{"formula": "Sm₂MoO₆", "sg": "C2/c", "xc": "r²SCAN", "bulk modulus B [GPa]": 119}